Simulation summary

Calculations on the (110) surface plane of tetragonal Pd2RuSc3 (No. 123) (film thickness 9.1 Å) with PBEsol yield a specific surface energy of 1.64 J/m2.
Calculations on Li substituting for Pd in Ag2PdSn (P-6m2) (1 in 9) with r2SCAN yield an a of 3.053 angstrom, a c-axis length of 9.319 angstrom, a mean dopant-site bond length (CN = 12) of 2.925 angstrom and a relative change in volume per atom of 0.123 %.
Calculations on a neutral V_Ni center (site 3 of 4) in tetragonal Ni9TaSb2 (No. 123) (calculated in a cell of 48 atoms) with N12 yield a DOS within ~0.4 eV of E_F of 0.630 states/eV per atom.
With r²SCAN+SOC, we obtain for Au3Ag7In2 (P2/m) a DOS within ~0.4 eV of E_F of 0.301 states/eV per atom.